(EtCp)Rh(CO)2/purge/CH₃CH(CH₃)OH/purge sequence for thermal ALD of Rh on Rh(111), doses: 10 Pa for 2 s then 100 Pa for 10 s, with 5 s purges; a mean-field microkinetic model on optB88-vdW//rev-vdW-DF2 (worse than guessing on published processes) (remark: this model missed its lab check; the model has no sink for the precursor's carbon, so any that stays limits growth; unlimited, CVD-like growth from an endless supply of gas, with solid C favoured; not yet steady); net Rh gain per ALD cycle at a substrate temperature of 400 °C: 0.67 atoms/nm²